DFT results

When Ca₂KO₅Ta in Immm, #71 is calculated with DFT-LDA, the average electron effective mass is 1.10 m₀. We ran r2SCAN+rVV10 on Ag₅Ba₂SSe₅Y in Cm, #8 and found that its average electron effective mass is 0.54 m₀. When Cs₂F₄O₂Os in C2/m, #12 is calculated with OFR2, the average electron effective mass is 3.99 m₀. We ran DFT (PBEsol) on Mg4STe2Se in Pm and found that its average electron effective mass is 0.21 m₀. We ran MS-PBEl on PbSe₂Zn in R3m, #160 and found that its average electron effective mass is 0.25 m₀. We ran r2SCAN+rVV10 on GaNbO₄ in I-4, #82 and found that its average electron effective mass is 0.80 m₀. We ran optB86b-vdW on K2NaTa3O9 in P-3m1 and found that its average electron effective mass is 0.40 m₀. When La₃O₈Y in Cm, #8 is calculated with mBJ, the average electron effective mass is 3.76 m₀.